Calculated properties

| crystal | space group | system | functional | result |
|---|---|---|---|---|
| SrPb3S4 | R-3m | -1% uniaxial strain along [1-100] | HSE06 | calculated minimum direct energy gap 1.461 eV; total energy per atom referenced to zero strain 0.565 meV atom⁻¹; uniaxial stress σ (positive in tension) -0.669 GPa |
| Sn₂SSeTe₂ | P3m1, trigonal | - | vdW-DF-cx | formation enthalpy -0.27 eV atom⁻¹ |
| Mg2GeSiAs4 | I-4 | - | r2SCAN | m_h* (harmonic average over directions) 0.250 m_e |
| Al₄RhMo₃ | Cmmm, orthorhombic | - | PET-OMat-S (machine-learned potential) | lowest optical phonon frequency at Γ (imaginary shown as negative) -47.59 cm-1 |